DFT results

When N_O (site 2 of 4) in CdZn3O4 (P3m1, trigonal) (on 1 of 16 sublattice sites) is calculated with PBE+D3 (remark: doubtful: it includes the strain energy of another functional's geometry), the energy of substitution is 4.32 eV.

We ran PBE+D3(BJ) on a sheet of MoReSe4 (Cm) (2 layers) and found that its mean nearest-neighbor separation is 2.514 Å, its separation of the outermost nuclei along the surface normal is 9.985 Å and its mean interlayer distance is 6.409 Å.

When vanadium substituting for titanium in ZrTiN2 (R-3m, rhombohedral) (V doping level: 14.3%) is calculated with PBE, the average DOS within approximately ±0.4 eV of the Fermi level is 0.412 states/eV per atom.

We ran PBE on C_N (site 2 of 8) in SnGe2Si3N8 (Pm, monoclinic) (C doping level: 12.5%) and found that its computed gap between the highest occupied and lowest unoccupied levels is 0.000 eV.

We ran HSE03 on the (11-20) facet of AlBiO3 (R-3, rhombohedral) (7.6 Å thick layer) and found that its computed bandgap energy is 3.62 eV.

When the (001) surface of SnSi3 (Cmcm) (6.0 Å film, hydrogen-capped) is calculated with r²SCAN, the computed bandgap energy is 1.68 eV.

When Ti3Nb2CN4 (Cm, monoclinic) is calculated with r²SCAN, the average DOS within approximately ±0.4 eV of the Fermi level is 0.381 states/eV per atom.

When ilmenite-type LiNbO3 (R-3) is calculated with PBEsol, the computed minimum vertical band gap is 3.897 eV. As measured, LiNbO3 (R3c) has a smallest direct gap of 3.8 eV (single crystal, optical absorption).

We ran r²SCAN on GaAl3Sb3As (Amm2, orthorhombic) and found that its volume is 27.8 Å^3/atom.

When the (001) facet of rock-salt PbSe (Fm-3m, cubic) (6.2 Å thick layer) is calculated with r²SCAN, the E_vac − E_VBM is 4.60 eV.

We ran PBEsol on neutral B_i in ZrSi2-type HfGe2 (supercell of 30 atoms) and found that its largest displacement magnitude among host-lattice atoms is 0.313 Å.

When the (001) surface of IrO2 (P42/mnm) (6.3 Å film) is calculated with PBEsol, the surface energy γ is 2.60 J/m2.

When MgCo4O8 (R3m, rhombohedral) is calculated with PBEsol, the maximum spin magnetic moment on a single atom is 2.538 μ_B.

We ran PBEsol on the (001) facet of TiGeSi (C2/c, monoclinic) (4.3 Å thick layer) and found that its mean nearest-neighbor separation is 2.501 Å, its slab thickness d between the centres of the outermost atoms is 2.401 Å and its shortest interatomic distance is 2.400 Å.

When P_O in KBe2BO3F2 (R32, rhombohedral) (on 1 of 12 sublattice sites) is calculated with r²SCAN, the average distance from the impurity site to its closest neighbour is 1.862 Å and the per-atom volume change ΔV/V0 is 9.227 %.

When KMg2Zn2AsO3 (Amm2, orthorhombic) is calculated with SevenNet-0 (machine-learned potential), the volume is 18.1 Å^3/atom.

When a freestanding sheet of GeBiSbSe4 (R3m, rhombohedral) (1-layer-thick film) is calculated with rev-vdW-DF2 (remark: doubtful), the electron affinity is 5.86 eV.

We ran PBEsol on N_Ge in Si4GeC3 (P-43m, cubic) (on 1 of 4 sublattice sites) (remark: doubtful: it includes the strain energy of another functional's geometry) and found that its energy of substitution is -4.77 eV.

We ran RPBE on a freestanding sheet of H2MnO2 and found that its computed width of the largest electronic gap close to EF is 1.135 eV and its computed gap between the highest occupied and lowest unoccupied levels is 1.135 eV.

When a freestanding sheet of γ-GaSe (R3m, rhombohedral) (3 layers thick) is calculated with PBE, the electron affinity is 4.10 eV. In experiments on GaSe (phase not stated), the electron affinity is 3.35 eV.

When the (11-20) facet of FeCo2 (P-6m2, hexagonal) (3.7 Å thick layer) is calculated with PBEsol, the work function φ is 4.32 eV.

When the (100) facet of Li3In (I4/mmm, tetragonal) (6.3 Å thick layer) is calculated with PBE, the surface energy γ is 0.59 J/m2.

When rutile TiO2 (P42/mnm) (under -1% of biaxial strain in the (001) plane) is calculated with HSE06, the computed width of the largest electronic gap close to EF is 3.415 eV and the computed gap between the highest occupied and lowest unoccupied levels is 3.415 eV. As measured, unstrained TiO2 (rutile, P42/mnm) has a band gap of 3.0 eV (bulk).

When the (110) facet of AgNiAl (I4mm, tetragonal) (4.2 Å thick layer) is calculated with r²SCAN (remark: doubtful: it includes the strain energy of another functional's geometry), the surface energy γ is 1.39 J/m2.

We ran PBEsol on Na2MnCl4 (Pbam, orthorhombic) and found that its maximum spin magnetic moment on a single atom is 4.298 μ_B.

When GaP is calculated with PBE+D3, the polycrystalline longitudinal sound velocity is 5.951 km s⁻¹, the shear sound speed (polycrystalline) is 3.523 km s⁻¹ and the ΘD (elastic) is 422.2 K. Measurements on GaP (F-43m) find a longitudinal speed of sound of 6.3 km/s, a transverse speed of sound of 3.75 km/s and a Debye temperature of 446 K (sphalerite).

When a sheet of skippenite (Bi2Se2Te) (R-3m) (2 layers) is calculated with LDA, the E_vac − E_VBM is 5.72 eV.

When Ag2In3 (P-3m1, trigonal) is calculated with PBEsol, the formation enthalpy is 0.01 eV per atom.

We ran PBE on the (001) surface of W2Mo3 (C2/m) (8.1 Å film) and found that its average DOS within approximately ±0.2 eV of the Fermi level is 0.911 states/eV per atom.

We ran SevenNet-0 (machine-learned potential) on MgCd2Zn3O6 (R3, rhombohedral) and found that its shear sound speed (polycrystalline) is 2.396 km s⁻¹ and its ΘD (elastic) is 335.2 K.

When Ga_Si (site 6 of 7) in Ge5Si7 (P3m1, trigonal) (on 1 of 21 sublattice sites) is calculated with PBE, the computed width of the largest electronic gap close to EF is 0.397 eV and the computed gap between the highest occupied and lowest unoccupied levels is 0.000 eV.

We ran PBEsol+D3 on Sn_In in K2NaInP2 (C2/c, monoclinic) (on 1 of 4 sublattice sites) (remark: doubtful: it includes the strain energy of another functional's geometry) and found that its energy of substitution is 0.88 eV.